DFT-HSE06 predicts that Ag on Zn's site in wurtzite ZnO (P63mc) (in its lowest form at each charge) (remark: a doubtful electronic state; it may have changed its form; not checked against measurements) has a transition level above the valence band top at -2% biaxial strain in the (001) plane (+1/0) of 0.129 eV and a transition level above the valence band top at +1% strain under uniaxial stress along [100] in the most favourable orientation (+1/0) of 0.296 eV.